DFT results

We ran r2SCAN on the CuHf2Si2 (112) surface (C2/m, #12) and found that its workfunction is 4.44 eV.